Calculated properties

At the ωB97M-V//ωB97X-D3(BJ) level, the reactant-side complex (HfI4 + HOSiH2OSiH2OH → Hf(OSiH2OSiH2OH)I3 + HI, gas phase) (singlet; second reactant: a molecular model of a pair of neighbouring silanols; surface modeled: silica) (remark: not checked against measurements) shows an enthalpy at 298 K relative to the separated reactants of -120.9 kJ/mol. According to HSE06 (relaxed in HSE06), an O vacancy in amorphous In-Ga-Zn oxide (In:Ga:Zn = 2:1:2) (161-atom sample no. 5, Fermi level at the conduction band minimum, against ½O2) (remark: a learned potential made the glass; not checked against measurements) has a formation energy at the most stable site (charge 0) of 2.37 eV. According to r²SCAN, a substitutional Al impurity in Zr (P6_3/mmc, hexagonal) (remark: not checked against measurements) has a solution energy (against bulk Al) of -0.86 eV. According to PBE0-D3(BJ)/SMD//B3LYP-D4 with no outer waters, the aqueous conversion of [Ti(C5H7NO4)(OH)2(H2O)] (distorted octahedral, singlet, ligand bound by 1 amine N and 2 carboxyl O) to [TiO(C5H8NO4)(OH)(H2O)2] (trigonal bipyramidal, singlet, ligand bound by 1 carboxyl O, protonated at amine N) (balanced by liquid water; ligand, in any protonation state: L-glutamate) (remark: not checked against measurements) has a standard Gibbs energy change at 25 °C of 20.4 kJ/mol. According to transition-state theory on HSE06-D3(BJ)//r2SCAN+rVV10, the reaction O-H* + MoO2Cl2 → O-MoO2Cl* + HCl at a full inhibitor layer of butanethiol (bound by BuSH + OH* → C4H9S* + H2O; 4.1 per nm²), less one molecule per cell, on amorphous WO3 with 4.1 OH per nm² (a model of tungsten's native oxide) (1.46 nm² cell, gas at 10 Pa) (remark: not checked against measurements; one patch of a glass that a learned potential made; with estimated vibrations) has a log10 of the net rate per site in s⁻¹, ignoring competing reactions (250 °C) of -2.6, a log10 of the net rate per site in s⁻¹, ignoring competing reactions (400 °C) of -2.2 and a log10 of the net rate per site in s⁻¹, ignoring competing reactions (550 °C) of -2.0. At the B2GP-PLYP-D3(BJ)//ωB97X-D3(BJ) level, the dissociative attachment process e + SiHFBr2 → H⁻ + SiFBr2 in the gas phase (remark: not checked against measurements) shows a thermochemical threshold energy at 0 K of 3.28 eV. According to a collision-limit estimate on CCSD(T)//PBE0-D3(BJ) with Lindemann falloff, the gas-phase reaction CH3CHCHCCH → CH3CHCCCH + H (remark: not checked against measurements) has a log10 of an upper bound on the rate constant in s⁻¹ (300 °C, in 100 Pa of N2) of -21.7. According to HSE, Gd incorporated on the Si sublattice in α-quartz SiO2 (P3_221, trigonal) (remark: the host's gap may be too narrow; not checked against measurements; 4f levels left out) has a transition level above valence band (+1/-1) of 1.73 eV and a transition level below conduction band (+1/-1) of 6.09 eV. According to harmonic transition-state theory on r2SCAN+rVV10//rev-vdW-DF2, cyclo[CH(SiH3)CHCHCHCH]* → Cp* + SiH3* (* = adsorbed) on Si-terminated tetragonal MoSi2(112) (remark: the same calculation in rev-vdW-DF2 missed its lab check on barriers; the surface itself rearranges; a much lower path may exist) has a log10 of the backward rate constant in s⁻¹ (300 °C, per site at unit coverages) of -2.0. According to r2SCAN+rVV10 on rescaled r2SCAN geometries, N bound to the Si vacancy in Pd2Si (P-62m, hexagonal) (lowest-energy Si site) (remark: not checked against measurements; the whole cell distorts, so it may depend much on the cell's size) has a log10 of the vacancies per host atom needed to trap half of the N (100 °C) of -9.3, a log10 of the vacancies per host atom needed to trap half of the N (400 °C) of -5.4 and a log10 of the vacancies per host atom needed to trap half of the N (800 °C) of -3.6. According to r2SCAN+rVV10, tetragonal (P42/nmc) HfO2 with Co on 6.25% of the cation sites and compensating vacancies on 3.12% of the O sites (stress-free, one quasi-random Hf30Co2O62 cell) (remark: not checked against measurements; the tetragonal cell is distorted, and is tetragonal only on average) has a mean optical permittivity of 4.71. At the r2SCAN+rVV10 level, a freestanding (201)-oriented antipolar Pbca ZrO2 thin film with a thickness of 8 cation layers (H2O adsorbed on both surfaces at 3 per 75 Å² each, indexed to lattice parameters 10.1, 5.3 and 5.1 Å) (remark: not checked against measurements) shows a change from the bulk in the spacing between cation layers 1 and 2 (counted from the surface, mean of both faces) of -11.2 %, a change from the bulk in the spacing between cation layers 2 and 3 (counted from the surface, mean of both faces) of 5.2 %, a change from the bulk in the spacing between cation layers 3 and 4 (counted from the surface, mean of both faces) of -1.2 % and a change from the bulk in the spacing between cation layers 4 and 5 (counted from the surface, mean of both faces) of 1.0 %.